Computed values

## Sr3Si2As4 (C2/c)
HSE06, with r2SCAN's spin-orbit correction results
calculated bandgap of the PV cell absorber: 1.52 eV

## NaGaTe2 (I-42d)
r2SCAN+rVV10 results
net magnetization: 0.00 μB per atom